Calculated properties

monoclinic GaAgSe₂O₈ (C2/m) by TASK → me* 0.50 m_0
GaScIn2N4 (Cm) by GGA-PBEsol → lowest zone-center optical phonon frequency (negative if imaginary) 102.2 cm⁻¹, mean clamped-ion dielectric constant 9.585, long-wavelength index of refraction (isotropic average) 3.096
TmBi2O4Br (P4/mmm), +1.5% biaxial strain in the (001) plane by DFT-LDA → calculated band gap 0.00 eV
TaZrSi (I4/mmm) by GGA-PBEsol (remark: doubtful: it relaxed to a cell whose proportions differ from the given one's by over 8%) → average volume per atom 17.2 Å3/atom
hexagonal Zn₄YMg (P6/mmm) by MS2 → formation energy per atom -0.30 eV per atom
rhombohedral PbGa₂Br₆ (R3) by rVV10 (remark: without LO-TO splitting) → highest-frequency Γ mode without LO–TO splitting 292 cm⁻¹
rhombohedral ordered YSc₀.₅Ga₀.₅N₂ (R3m), at the lattice parameters of Y₂ScInN₄ by HSE → calculated Eg (direct) 2.503 eV
tetragonal ordered Sr₀.₅Ca₀.₅RuSi₀.₂₅Ge₀.₇₅ (I4mm), +1.6% biaxial strain parallel to (001) by r²SCAN (remark: without LO-TO splitting) → highest-frequency Γ mode without LO–TO splitting 353 cm⁻¹
tetragonal ZnZrMg (P4/nmm) by GGA-PBEsol → formation energy per atom -0.13 eV per atom
AlSb, +0.8% biaxial strain parallel to (110) by r²SCAN → lowest zone-center optical phonon frequency (negative if imaginary) 309.8 cm⁻¹, direction-averaged lattice contribution to the thermal conductivity at 300 K 64.05 W/m-K, average lattice thermal conductivity of the isotopically pure crystal at 300 K 68.47 W/m-K [experiment: unstrained AlSb (F-43m): thermal conductivity = 0.57 W/(cm K) (300 K, lattice part)]
CdCu (P4/mmm) by RPA@r2SCAN → formation energy per atom -0.01 eV per atom
orthorhombic BiCoS (Pmn2₁), +2.25% biaxial strain parallel to (010) by r2SCAN+SOC → average volume per atom 18.8 Å3/atom
GaSF (R3m) by rVV10 → lowest zone-center optical phonon frequency (negative if imaginary) 102.7 cm⁻¹
orthorhombic Cr₂NbC₂N (Amm2) by r²SCAN → unit-cell parameter a 2.694 Å, b 8.397 Å, lattice parameter c 4.869 Å, crystal density 7.084 g/cm3, mean nearest-neighbour (NN) spacing 2.082 Å, average distance d_avg from Nb to the 6 nearest atoms 2.187 Å
orthorhombic Cu₂SiTe₃ (Cmc2₁) by PET-OMAD-S (machine-learned potential) (remark: without LO-TO splitting) → highest-frequency Γ mode without LO–TO splitting 343 cm⁻¹
cubic BiInY₆O₂ (Fm-3m) by r²SCAN → formation energy per atom -1.53 eV per atom
rhombohedral ordered Sc₀.₅In₀.₅N (R3m), -1% biaxial strain parallel to (0001) by r²SCAN → strain-induced change in total energy 2.879 meV/atom, mean biaxial stress (tension positive) -2.885 GPa
tetragonal MnCu₂SiSe₄ (I-42m), -0.8% biaxial strain parallel to (001) by HSE (remark: without LO-TO splitting) → highest-frequency Γ mode without LO–TO splitting 422 cm⁻¹
A15 V3Au (Pm-3n), +1.6% biaxial strain in the (110) plane by r2SCAN+SOC → mean density of states in a window of roughly ±0.2 eV centred on EF 1.629 states/eV per atom, strain-induced change in total energy 6.818 meV/atom, mean biaxial stress (tension positive) 4.826 GPa
monoclinic ZrTe₂S₆ (C2/m) by r2SCAN+D3(BJ) → lowest zone-center optical phonon frequency (negative if imaginary) -57.81 cm⁻¹
trigonal SnNb₂S₂Se₄ (P3m1) by r2SCAN+D3(BJ)-ATM → formation energy per atom -0.82 eV per atom
rhombohedral NbSiC₂ (R3m) by PET-MAD-S 1.6 (machine-learned potential) → average volume per atom 12.2 Å3/atom
monoclinic LiNa₃Cs₂F₆ (C2) by r²SCAN → average volume per atom 16.3 Å3/atom
FeInF6 (R-3) by r²SCAN (remark: not the ground state) → crystal density 4.346 g/cm3, mean nearest-neighbour (NN) spacing 1.952 Å, lattice parameter c 13.99 Å